We ran rev-vdW-DF2 on r²SCAN+rVV10 geometries on one NH3 molecule on free-standing monolayer h-BN with a six-atom hole (one ring) whose 6 rim atoms each carry one H (remark: r2SCAN+rVV10 missed its lab check on the few such cases measured; the molecule pulls one of the sheet's atoms from its place; one such state, which may not be the lowest) and found that its energy relative to the free gas (chemisorbed) is -0.36 eV.

We ran RPBE-D3(0) on r²SCAN+rVV10 geometries on one H2 molecule on free-standing graphene with a six-atom hole (one ring) (remark: r2SCAN+rVV10 missed its lab check on the few such cases measured; one such state, which may not be the lowest) and found that its energy relative to the free gas (dissociated and chemisorbed) is -5.19 eV.